Simulation summary

InGaZnO4 (space group P2/m), Al on Ga's site next to a vacancy of O, with its cations ordered, on the O site with 1 Ga + 3 In neighbours at a mean 2.15 Å, net spin 0 μB at charge +2 and 1 μB at charge +1
functional: DD-r²SCAN
remark: one charge is never the lowest (negative U); the pair isn't bound at some charges; from an extrapolated curve; such values missed their lab check
lattice relaxation energy in charge state +1, starting from the relaxed structure of charge state +2: 0.89 eV
SHR in charge state +1, from the geometry of charge state +2: 34

atomic S adsorbed on α-quartz SiO2(0001) with 9.7 geminal silanols per nm², adsorbate density 0.70 nm^-2
functional: rev-vdW-DF2//r²SCAN+rVV10
remark: the same calculation in r2SCAN+rVV10 missed its lab check; at best metastable, as a reacted form is lower in r2SCAN+rVV10
adsorption energy (negative if bound): -0.71 eV

m-HfO2, F incorporated on the O sublattice next to Sn incorporated on the Hf sublattice, charge +1, on the O site with 3 Hf at 2.04 to 2.14 Å, atom: Sn with 6 O at 2.03 to 2.26 Å and 1 F at 2.35 Å, part of the defect
functional: HSE06 ΔSCF on r²SCAN geometries
remark: such values missed their lab check, which had only other elements
Sn 3d binding energy minus that of tin substituting for hafnium in charge state 0: 0.51 eV